First-principles data

1. Y2RuNi3Ga4 [P-4m2], zinc-on-gallium substitution (ZnGa) (site 2 of 3), 1 in 16: PBEsol substitution energy 0.63 eV
2. NaAu3TiTe4 [P-43m], selenium-on-tellurium substitution (SeTe), 1 in 16: HSE06 substitution energy -0.34 eV
3. SrCa2ZnO4 [Cmcm], Al substituting for Zn, 1 in 4: HSE06 substitution energy -1.26 eV
4. Ba2CuGa3Ge4 [C222], zinc-on-gallium substitution (ZnGa) (4-fold site), 1 in 9: PBEsol substitution energy -0.07 eV
5. aluminium tetraoxycarbide (Al4CO4) [Cmc21], arsenic-on-carbon substitution (AsC), 1 in 6: HSE06 (remark: doubtful: it includes the strain energy of another functional's geometry) substitution energy 3.34 eV
6. Ca5Ge3 [I4/mcm], lead-on-germanium substitution (PbGe) (8-fold site), 1 in 12: r²SCAN substitution energy -0.31 eV
7. ZrNi3S3 [R-3], Al substituting for Ni, 1 in 12: PBEsol substitution energy 0.05 eV
8. CdIn2O4 [I41/amd], Nb substituting for In, 1 in 8: AM05 (remark: doubtful: it includes the strain energy of another functional's geometry) substitution energy -1.47 eV
9. GaAlNAs [P2221], antimony-on-arsenic substitution (SbAs), 1 in 8: HSE06 substitution energy 1.71 eV
10. InGaBAs3 [Imm2], germanium-on-arsenic substitution (GeAs) (next to 2 B), 1 in 15: PBEsol substitution energy 0.41 eV
11. Ti4CuAl5 [P3m1], Cd substituting for Al (site 4 of 5), 1 in 20: HSE06 substitution energy 0.93 eV
12. In4Al2N3P3 [Cm], sulfur-on-phosphorus substitution (SP) (next to 2 Al and 2 In), 1 in 9: SevenNet-l3i5 (machine-learned potential) substitution energy -1.34 eV
13. 3R-copper indium oxide, nickel-on-indium substitution (NiIn), 1 in 7: HSE06 (remark: doubtful: it includes the strain energy of another functional's geometry) substitution energy 1.46 eV
14. Ir3Ni4 [I4/mmm], platinum-on-iridium substitution (PtIr) (next to 8 Ir and 4 Ni), 1 in 15: HSE06 substitution energy 0.02 eV
15. 2H-tungsten disulphide [P63/mmc], manganese-on-tungsten substitution (MnW), 1 in 8: r2SCAN+rVV10 substitution energy 1.98 eV
16. sphalerite zinc telluride, manganese-on-zinc substitution (MnZn), 1 in 16: PBEsol substitution energy 1.00 eV